First-principles data

When a two-dimensional crystal of InClBr2 (space group C2) (2L) is calculated with rVV10, the ionisation energy is 7.4 eV.
When the BiAs3Se6 (010) surface (space group P21/m) (slab thickness = 3.8 Å) is calculated with DFT-PBEsol, the ionisation energy is 5.4 eV.
We ran DFT-HSE06 on the (100) surface of ScBiS3 (space group P21/m) (6.1 Å film) and found that its ionisation energy is 6.4 eV.
We ran DFT (LDA) on the (100) surface of CaHOF (space group Pmn21) (10.6 Å film) and found that its ionisation energy is 5.9 eV.
When the (11-20) surface of Cd2HgS3 (space group P3m1) (8.3 Å film) is calculated with DFT-PBEsol, the ionisation energy is 5.8 eV.
When a neutral Se vacancy (6-fold site) in a sheet of Bi2SSe2 (35-atom simulation cell) is calculated with WC (remark: doubtful), the ionisation energy is 5.6 eV.
We ran DFT-r2SCAN on a neutral C-on-N antisite in a sheet of CuC4N2H4Cl2 (26-atom cell) and found that its ionisation energy is 6.0 eV.
When the BaLaNO (100) surface (space group Pca21) (slab thickness = 11.1 Å) is calculated with HISS, the ionisation energy is 2.6 eV.
When a two-dimensional crystal of ZrSnS3Se (space group Pmn21) (layer number N = 1) is calculated with rMS-RPBEl (remark: doubtful), the ionisation energy is 6.3 eV.
We ran HISS on the orthorhombic silver gallium sulfide (010) surface (slab thickness = 7.9 Å) and found that its ionisation energy is 7.0 eV.
When a sheet of Bi2Sb2STe5 (space group P2/m) (2 layers) is calculated with DFT (LDA), the ionisation energy is 5.1 eV.
We ran DFT-PBEsol on the (010) surface of Zn2SeTe (space group Cm) (6.2 Å film) and found that its ionisation energy is 5.4 eV.
We ran rVV10 on a two-dimensional crystal of SbS2 (space group C2/m) (4L) and found that its ionisation energy is 4.9 eV.
When the CsHgBrI2 (110) surface (space group P21/m) (slab thickness = 10.2 Å) is calculated with DFT-HSE06, the ionisation energy is 7.1 eV.
When the Ag2CdSiS3Te (010) surface (space group Cm) (slab thickness = 7.9 Å) is calculated with DFT-PBEsol, the ionisation energy is 5.8 eV.
We ran r2SCAN+D3(BJ) on a two-dimensional crystal of WMoSSe3 (space group Pm) (layer number N = 1) (remark: doubtful) and found that its ionisation energy is 5.7 eV.